1. Rh(CH₂CHCH₂)(CO)₂* → Rh(CH₂CHCH)(CO)₂* + H* on Rh(211) with 11.2 × 10¹⁴ H atoms/cm² present beforehand, 1.07 nm² of surface per periodic cell: harmonic transition-state theory on r2SCAN+rVV10//rev-vdW-DF2 (remark: the same calculation in rev-vdW-DF2 missed its lab check on clean surfaces' barriers; the layer rearranges into a higher form than its reference, and a lower one may exist; the slab's lower magnetic state isn't used; may be too fast, as any rise to the separated fragments isn't counted) log10 of the forward rate coefficient in s⁻¹ at 200 °C 7.3, log10 of the forward rate coefficient in s⁻¹ at 300 °C 8.3, log10 of the forward rate coefficient in s⁻¹ at 400 °C 9.1, base-10 logarithm of the reaction probability per incident gas molecule at 300 °C, if not blocked by the layer 0.0
2. gas-phase ion-pair formation e⁻ + S(OEt)2 → S(OEt)⁻ + OEt⁺ (rearranged) + e⁻: B2GP-PLYP-D3(BJ)//ωB97X-D3(BJ) (remark: not checked against measurements) thermochemical threshold at 0 K 7.34 eV
3. cleavage of the Si–O bond in the Ga silicate model cluster Si(OH)₃-OGa(OH)₂(H₂O) by aqueous HF, 1 M etchant, 3 more waters treated explicitly, associative channel, distinct from the lowest-lying path found: ωB97M-V/C-PCM//B3LYP-D4 (remark: this method missed its lab check; the metal has fewer neighbors than in many solids, so may react far more easily than its film; the metal may hold too few waters; forms with a further bridge, which can be much lower, were left out) ΔG‡(25 °C, largest rise from reactants or any earlier minimum) 66.8 kJ mol⁻¹
4. β-silicon nitride (P6₃/m, hexagonal), vacancy–C defect pair (V_N–C_Si), N site with Si coordination number 3 and average bond distance 1.74 Å, supercell moment 0 μB for charge -1, 1 μB for charge -2, metastable atomic arrangement for charge -2: DD-r2SCAN (remark: such values missed their lab check) energy released on relaxing charge state -1 from the equilibrium geometry of charge state -2 to its own 1.04 eV, Huang–Rhys factor for lattice relaxation after the charge-state change -2 → -1, evaluated in charge state -1 20, accepting-mode phonon energy ħΩ for charge state -1, along the -1/-2 configuration coordinate 45 meV, energy released on relaxing charge state -2 from the equilibrium geometry of charge state -1 to its own 0.89 eV, Huang–Rhys factor for lattice relaxation after the charge-state change -1 → -2, evaluated in charge state -2 18, accepting-mode phonon energy ħΩ for charge state -2, along the -1/-2 configuration coordinate 41 meV
5. cubic yttrium oxide, F–Al defect pair (F_O–Al_Y), charge -1, on the Y site with 6 O at 2.25 to 2.33 Å, atom: Al with 3 O at 1.82 to 1.86 Å and 3 Y at 2.96 to 3.02 Å, part of the defect: PBEsol ΔSCF on r2SCAN geometries (remark: such values missed their lab check, which had only other elements) Al 2p core-level binding energy shift relative to substitutional Al on the Y site in charge state 0 -1.51 eV
6. CH₂CCHCCH adsorbate on Ir(100): detailed balance with unit sticking on RPBE//rev-vdW-DF2 (remark: the same calculation in rev-vdW-DF2 missed its lab check on binding energies) common logarithm of the desorption rate coefficient k_des in s⁻¹ at 200 °C -24.0, common logarithm of the desorption rate coefficient k_des in s⁻¹ at 300 °C -16.2, common logarithm of the desorption rate coefficient k_des in s⁻¹ at 400 °C -10.8
7. Ga₂O₃ (amorphous), O atom (bonded to 3 Ga; 3.25 Å from the defect) at an O vacancy holding one H (charge +1; as H on metal; the missing O was bonded to 3 Ga; nearest metals Ga at 1.9 Å, Ga at 2.2 Å, Ga at 2.6 Å, Ga at 2.7 Å and Ga at 2.9 Å): HSE06 on r2SCAN geometries (remark: such values missed their lab check; a learned potential made the glass) ¹⁷O quadrupolar coupling constant C_Q 5.97 MHz
8. Ru(10-10) with 1.1 Br per nm² on its terrace, etch step *RuBr + *Br → RuBr2(g) (the Ru is an adatom, and takes Br from the terrace), 0.92 nm² cell: RPBE//r2SCAN+rVV10 (remark: not checked against measurements; a structure isn't fully relaxed; its electronic state is in doubt; r2SCAN+rVV10's magnetism here may be an artefact) energy change of the surface reaction up to the adsorbed products, without desorption 0.03 eV